First-principles data

Crystal; Symmetry; Case; Theory; Work function [eV]
PtNi3; R-3m; (11-20) surface, 5.2 Å film; PBEsol; 4.87
Ti-Nb compound Ti2Nb; #139; (001) surface plane, 8.7 Å film; PBEsol; 3.42
Ru2Co3Ni; P3m1; (11-20) surface, 7.8 Å film; PBEsol; 4.52
niobium nickel silicide (NbNiSi); #62; (001) surface plane, 3.5 Å film; r2SCAN; 4.10
Sc6GeS5(010); #12; 16.5 Å film; HSE06; 2.84
Sc-Zr-Ru-Ga compound ScZrRuGa; #99; (110) surface plane, 6.9 Å film; r2SCAN; 4.15
Y2Rh2Zn; C2/c; (010) surface, 10.6 Å film; HSE06; 3.25
AlGeTe3; -; neutral Al vacancy in a sheet, 40-atom cell; mBEEF; 5.61